Simulation summary

According to r2SCAN meta-GGA, Ta2Mo3C2N3 (space group P3m1) has a lattice constant a of 5.844 Å and a lattice constant c of 14.21 Å.

According to PET-MAD-S 1.6 (machine-learned potential), a neutral hydrogen interstitial (H_i) in Sc6Sn2O (space group P-3m1, no. 164) (27-site supercell, all Δμ = 0 relative to the elemental phases) has a defect formation energy of -0.48 eV.

According to MACE-MPA-0 (machine-learned potential), Pt6Ir4AlCo (space group Amm2, no. 38) (remark: not the ground state) has a shear modulus (Hill average) of 106.9 GPa, a Young's modulus (Hill average) of 284.6 GPa, a highest zone-centre vibration of the computed cell of 262.5 cm⁻¹, an energy of mixing from Pt3Ir2Al and Pt3Ir2Co in the Cmmm structure of -1.340 meV/atom, a Poisson's ratio (Hill average) of 0.331 and a longitudinal speed of sound in a polycrystal of 4.715 km/s.

At the PBEsol+D3(BJ) level, the (010) surface of Ga3NP2 (space group Imm2, no. 44) (16.4 Å thick layer) (remark: doubtful: it includes the strain energy of another functional's geometry) shows a surface energy of 1.22 J/m2.

According to DFT (PBEsol), the (110) surface of CdHgSeTe (space group Pmc2_1, no. 26) (7.7 Å thick layer) has an ionization energy of 5.28 eV.

According to HISS, the (001) surface of Ba2SnTe3 (space group C2/c) (4.5 Å film) has a calculated band gap of 1.49 eV.

According to BLYP, Nb2IrRh (space group P4/mmm, no. 123) has a density of states within about 0.4 eV of the Fermi level of 0.848 states/eV per atom.

At the DFT (PBEsol) level, HfNiSiGe (space group Pm, no. 6) shows a density of 9.482 g/cm³, a mean distance to the nearest neighbour of 2.374 Å, a mean distance from Si to its 3 nearest neighbours of 2.301 Å and a mean distance from Ge to its 3 nearest neighbours of 2.311 Å.

According to DFT (PBEsol), Rh4As4TeSe3 (space group R3, no. 146) (remark: doubtful) has a mean electronic relative permittivity of 22.48 and a long-wavelength refractive index (mean over directions) of 4.742.

At the HSE06 hybrid DFT level, the (100) surface of KScRu2O6 (space group Imm2, no. 44) (11.3 Å thick layer) shows a net moment of 0.40 μB/atom.

At the HSE06 hybrid DFT level, Ga substituting for Mo in Ba2NbMoO6 (space group Fm-3m) (1 in 4) shows a density of states within about 0.4 eV of the Fermi level of 0.005 states/eV per atom, a net spin moment of the cell of 9 μB and a largest spin moment on one atom of 1.812 μB.

At the DFT (PBEsol) level, Pb substituting for Si (site 5 of 8) in Si8Ge3Sn5 (space group P1) (1 in 16) shows a calculated gap between filled and empty levels of 0.000 eV.

According to HSE06 hybrid DFT, the (101) surface of Pd5Zn4Al (space group P4/mmm, no. 123) (9.0 Å thick layer) has a calculated band gap of 0.00 eV.

At the r2SCAN+rVV10 level, a neutral Cu-on-Bi antisite (8-fold site) in CuTi2Bi3 (space group P-4m2) (24-atom cell, from the pure elements) (remark: doubtful: it includes the strain energy of another functional's geometry) shows a defect formation energy of 1.60 eV.

At the HSE06 hybrid DFT level, Be substituting for Ge in ZrGeO4 (space group C2/c) (1 in 4) shows a lattice constant a of 6.825 Å, a lattice constant b of 10.52 Å, a lattice constant c of 4.813 Å, a mean distance from the doped site to its 4 nearest neighbours of 1.694 Å and a change in volume per atom of -1.114 %.

At the mBEEF level, the (100) surface of In2GaAsSb2 (space group I-4m2, no. 119) (4.4 Å thick layer) shows an ionization energy of 5.06 eV.

At the r2SCAN meta-GGA level, a nanosheet of SnPt3S8 (space group P2/m, no. 10) (thickness of 2 layers) shows an electron affinity of 4.81 eV.

At the r2SCAN+rVV10 level, titanium-site hafnium (Hf_Ti) in TiWCo4 (space group P-6m2, no. 187) (1/6 substitution) shows a density of states within about 0.4 eV of the Fermi level of 1.114 states/eV per atom, a spin polarisation near the Fermi level of -28.93 %, a net spin moment of the cell of 40.54 μB and a largest spin moment on one atom of 1.775 μB.

At the PBEsol+DMFT level, aluminum-site lithium (Li_Al) (next to 6 Al and 8 Ru) in Ru2Al3 (space group I4/mmm, no. 139) (1/15 substitution) shows a largest lasting moment of a d shell in the paramagnet of 0.068 μB and a largest instantaneous moment of a d shell of 1.371 μB.

At the MACE-MPA-0 (machine-learned potential) level, the (001) surface of Nb8Fe (space group Fmmm, no. 69) (20.5 Å thick layer) shows a surface energy of 2.18 J/m2.

At the HSE06 hybrid DFT level, the (110) surface of RhCo (space group P4mm, no. 99) (5.5 Å thick layer) shows a net moment of 1.67 μB/atom.

At the r2SCAN meta-GGA level, a (010) film of BeZnTe2 (about 8 Å thick ({11-20} on the underlying hexagonal axes), with Se for the outermost Te) shows a calculated band gap of 2.79 eV.

According to HSE06+D3, a sheet of Re2SeTe3 (space group P-1) (2 layers) has a cleavage energy of 0.33 J/m2.

According to MS-PBEl, a neutral Mg-on-Ge antisite in YbMgGe (space group Pnma) (24-atom cell, from the pure elements) (remark: doubtful: it includes the strain energy of another functional's geometry) has a defect formation energy of 3.03 eV.